Formula; Symmetry; Method; Mixing enthalpy with respect to Fm-3m SrS and Fm-3m CaS [meV atom⁻¹]
strontium calcium sulfide SrCaS2; #123; DFT-PBE; 29.46